According to LAK on r²SCAN geometries, an O atom (bonded to 1 In and 2 Ga; 2.78 Å from the defect) at an O vacancy holding two H (charge +2; as one H on metal and a hydroxyl; the missing O was bonded to 1 In, 1 Ga and 2 Zn; nearest metals Zn at 1.9 Å, Zn at 2.0 Å, Ga at 2.2 Å, In at 2.4 Å and Ga at 3.5 Å) in a-InGaZnO (In:Ga:Zn = 1:4:1) (remark: such values missed their lab check; a learned potential made the glass; the structure isn't a minimum in HSE06) has a quadrupole coupling C_Q of ¹⁷O of 5.36 MHz.
According to harmonic transition-state theory on r²SCAN+rVV10//rev-vdW-DF2, the reaction AlH(EtCp)* → AlH* + (EtCp)* on Al/Ru-terminated RuAl(110) (remark: the same calculation in rev-vdW-DF2 missed its lab check on barriers; the slab's lower magnetic state isn't used) has a log10 of the backward rate constant in s⁻¹ (300 °C, per site at unit coverages) of 6.7.
At the LAK on r²SCAN geometries level, a Ga atom (bonded to 4 O; to 5 O without the defect; 2.32 Å from the defect) at an O vacancy (charge 0; the missing O was bonded to 3 Ga; nearest metals Ga at 1.4 Å, Ga at 1.6 Å, Ga at 2.3 Å, In at 3.2 Å and In at 3.7 Å) in amorphous ternary oxide containing indium and gallium in a mole ratio of 1 to 2 (remark: such values missed their lab check; a learned potential made the glass; includes a lasting rearrangement of the glass) shows a quadrupole coupling C_Q of ⁷¹Ga of -18.6 MHz.
According to HSE06 ΔSCF, an added N atom (bonded to 1 H at 1.03 Å, 1 Ga at 1.92 Å, 1 Zn at 2.02 Å and 2 Al at 2.08 to 2.20 Å; 0.3 Å into the amorphous InGaZnO4 from the interface) at N on O's site with added H (charge 0; 0.7 Å into the amorphous InGaZnO4 from the interface) in a stack of a-Al2O3 on a-InGaZnO4 (remark: atoms' shifts narrowly missed their lab check; one small model of the interface; includes a wider rearrangement of the stack) has a core-level N 1s binding energy (from the valence band maximum of amorphous InGaZnO4, calibrated to one measured line) of 394.69 eV.
According to r²SCAN+rVV10, the etch step (*N)SiF3 + Cl2(g) → *NCl + SiClF3(g) (Cl2 breaking the last Si-N back bond; once the site has reacted with 2 HF; the site also has a dative bond) on β-Si3N4(0001) with 6.0 NH2 and 6.0 NH per nm² (1.50 nm² cell) (remark: the reference surface relaxed to a lower form) has a highest occupied level of the slab (before the step, relative to vacuum) of -4.98 eV and a lowest unoccupied level of the slab (before the step, relative to vacuum) of -0.92 eV.
At the rev-vdW-DF2 level, the reaction Si2Cl6* → 2 SiCl3* on Ni/Si-terminated NiSi(111) precovered with 5.2 Cl per nm² (1.16 nm² cell) (remark: this method missed its lab check on clean surfaces' barriers; the search may have missed a lower arrangement of the layer; only an estimate, as no saddle converged; the clean surface's value is doubtful) shows an energy of the transition state less that on the clean surface, both relative to the gas of 1.97 eV.
At the r²SCAN+rVV10 level, the reaction Cu* + Cl* + 2 CO(g) → Cu vacancy + CuCl(CO)2(g) at a top Cu atom (originally bonded to 3 Cl) on CuCl(110) (1.60 nm² cell) (remark: not checked against measurements; the whole slab distorted, so it may not be the real surface) shows an overall reaction energy per atom removed of 0.15 eV.
At the ωB97M-V/SMD//B3LYP-D4 with no outer waters level, the aqueous conversion of [Hg(C2H3O2)2(H2O)2] (distorted seesaw, singlet, ligand bound by 2 carboxyl O) to [Hg(C2H3O2)2] (linear, singlet, ligand bound by 2 carboxyl O) (balanced by liquid water; ligand, in any protonation state: acetate) (remark: not checked against measurements) shows a standard Gibbs energy change at 25 °C of -9.9 kJ/mol.
At the r2SCAN level, Co on Al's site in Al8SbAs7 (F-43m) (an ordered alloy, on the 16e site with 3 As + 1 Sb neighbours at a mean 2.49 Å) shows a distance from the Co atom to its nearest neighbour, As (charge 0) of 2.36 Å, a displacement of the Co atom from the lattice site (charge 0) of 0.06 Å, a distance from the Co atom to its nearest neighbour, As (charge -1) of 2.39 Å and a displacement of the Co atom from the lattice site (charge -1) of 0.03 Å.
At the PBEsol level, the band of the O-H stretch of hydrogen-bonded OH bonded to Si (the higher in wavenumber of 2 such; 2 modes per cell) at the reacting site before the step O-H* + HfCl4 → O-HfCl3* + HCl on (0001) surface of α-quartz SiO2 bearing 9.7 geminal silanols per nm² (1.4 nm² cell) (remark: such values missed their lab check in r2SCAN+rVV10) shows a harmonic wavenumber (intensity-weighted mean) of 3387 cm-1.
At the r2SCAN level, a Ga atom (bonded to 4 O and 1 H; to 4 O without the defect; 1.76 Å from the defect) at interstitial H (charge -1; as H on metal; nearest metals Zn at 1.6 Å, Ga at 1.8 Å, Zn at 2.9 Å, Ga at 3.0 Å and Ga at 3.3 Å) in a-InGaZnO (In:Ga:Zn = 1:1:2) (remark: not checked against measurements; a learned potential made the glass; usually not the lowest form at this charge; includes a lasting rearrangement of the glass; without the cell's charged background, about 0.2 eV higher per unit of positive charge; with the core hole its sign may differ) shows an initial-state Ga 1s binding-energy shift (relative to its element's mean in the defect-free film) of -0.22 eV and an initial-state Ga 1s binding-energy shift (relative to the same atom without the defect) of -0.35 eV.
According to G0W0@ωB97X-D3(BJ)//ωB97X-D3(BJ), gaseous MoO2(NEtMe) (name: (ethylmethylamido)dioxomolybdenum) (remark: not checked against measurements) has a binding energy of occupied level 1 (counted from the highest, with levels of like energy grouped) of 8.5 eV, a binding energy of occupied level 2 (counted from the highest, with levels of like energy grouped) of 9.9 eV, a binding energy of occupied level 3 (counted from the highest, with levels of like energy grouped) of 10.6 eV, a binding energy of occupied level 4 (counted from the highest, with levels of like energy grouped) of 11.1 eV, a binding energy of occupied level 5 (counted from the highest, with levels of like energy grouped) of 12.0 eV and a binding energy of occupied level 6 (counted from the highest, with levels of like energy grouped) of 12.7 eV.
According to rev-vdW-DF2//r²SCAN+rVV10, the reaction O-H* + Si2Cl6 → O-Si(SiCl3)Cl2* + HCl (first ligand exchange; SiCl3 = trichlorosilyl) on hydroxylated rutile-phase SnO2(110) bearing 4.7 terminal and 4.7 bridging OH groups per nm² (1.29 nm² cell) (remark: r2SCAN+rVV10 missed its lab check on barriers; a barrierless path may exist; sensitive to the slab's thickness) has an activation barrier (from the adsorbed state) of 0.43 eV, a transition-state energy (relative to the separated reactants) of 0.03 eV, a reverse barrier (from the adsorbed products) of 0.52 eV and an overall barrier (largest rise from any state to a later one, desorption included) of 0.43 eV.
At the HSE06 level, Si on Al's site next to a vacancy of Al in wurtzite AlN (P63mc) (charge +1, spin 3/2, about C1 symmetry, nucleus: Si with 4 N at 1.70 to 1.79 Å, part of the defect, 5.02 Å from the atom with the most spin) (remark: the ground state is unsure; the isotropic part lacks core polarization) shows an isotropic ²⁹Si hyperfine coupling a of 2.53 MHz and an axial ²⁹Si hyperfine coupling b (A∥ = a + 2b) of -0.16 MHz.
At the rev-vdW-DF2 level, atomic I adsorbed on Ru(0001) precovered with 2.9 CH2CHCH2 per nm² (1.02 nm² cell) shows a shortest bond from adsorbate I to surface Ru of 2.76 Å.
According to DD-PBE0, interstitial oxygen in low-density amorphous InGaZnO4 (5.53 g/cm³) (remark: a learned potential made the glass; not checked against measurements; it may sooner change its charge at most sites; a lower hop is often missed) has a standard deviation over sites of the lowest single-hop barrier (charge 0, the O-O bond passes to another pair of O) of 0.22 eV.
According to TASK, a vacant O site near the interface of the HfO2/SiO2 stack on the (110) face of Si (1.2 Å into the amorphous SiO2 from interface 1, the upper (110) face of Si against SiO2, at a site bonded to 2 Si) (remark: one site in one model; one charge is only metastable; a charge may be bound only by the small cell; the same calculation in HSE06 missed its lab check) has a transition level above valence band of Si (-1/-2) of 1.74 eV.
According to PBEsol, the interstitially C-doped (101) twin boundary of C54-TiSi2 (1.24 solute atoms per nm², with a the shortest axis and c the longest) (remark: not checked against measurements) has a segregation energy from the same sort of site in bulk TiSi2 (negative if bound) (most stable site) of -0.94 eV.
According to r²SCAN on r²SCAN+rVV10 geometries, a Ru atom (in a molecule with no bond to the surface; bonded to 10 C) of intact adsorbed Ru(EtCp)2 on clean (100) surface of MgO (coverage 0.71 per nm²) has a Bader charge of Ru (ground state) of 0.58 e, a Bader charge of Ru (with the core hole, counting its charge) of 0.37 e and an adsorbate's gain of Bader electrons with the core hole (which overstates the charge transfer) of 0.07.
According to r2SCAN, an additional Ar atom in a-Ru50Ta50 (in one cell, at the most stable site, with nearby atoms Ta 2.55, Ru 2.63, Ta 2.64, Ta 2.76, Ru 2.89, Ta 2.90, Ta 3.24 Å away) (remark: a most stable site has a host atom moved to another place, and a lower one may have been missed; a learned potential made the glass) has a vibrational frequency of Ar in the fixed host (lowest of three modes) of 154 cm⁻¹, a vibrational frequency of Ar in the fixed host (middle of three modes) of 186 cm⁻¹ and a vibrational frequency of Ar in the fixed host (highest of three modes) of 248 cm⁻¹.
According to LAK on r²SCAN geometries, cubic BN (F-43m) with a 1.56% Ge fraction on the B sublattice (1.3×10²¹ cm⁻³) (periodic array of neutral dopants, at the undoped r2SCAN lattice, no spin-orbit coupling) (remark: the same calculation in HSE06 missed its lab check) has a calculated change in the band gap on doping (between the host-like band edges) of -0.115 eV.
At the RPBE level, N_2O≡Si dangling bond near the Si(001)/Si4O5N2 interface (1.9 Å into the amorphous Si4O5N2 from interface 1, total charge 0, reaction: Si-H + H2S → Si-SH + H2) (remark: one path at one site in one model; an end point may not be fully relaxed; the products have a lower arrangement; not checked against measurements) shows a reverse barrier of 1.90 eV and a reaction energy (final less initial state) of 0.26 eV.
According to PBEsol at r²SCAN's lattice, the oxygen-germanium pair (O_i–Ge_La) in hexagonal lanthanum oxide (charge -1, C1 but nearly Cs symmetry, local vibrational mode: the 2nd highest of 5, mostly of atoms other than the defect's O) (remark: its lab check passed, but had no case like this; the structure may be metastable in r2SCAN; the structure changed as it relaxed) has a harmonic wavenumber of 645 cm-1.
At the ωB97M-V/SMD//B3LYP-D4 level, the second transition state in the aqueous cleavage of the Si-O bond of Si(OSiH3)(OH)F-OSiH3 (a cluster model of SiO2) by HF with H3PO4 (3 further explicit waters, etchant at 1 mol/L, its parts already together, associative path; at this point: H transfer) shows a Si-O Wiberg bond order (bond to the leaving group) of 0.46, an intrinsic atomic orbital charge on the central Si of 1.97 e and an intrinsic atomic orbital charge on the leaving O of -0.90 e.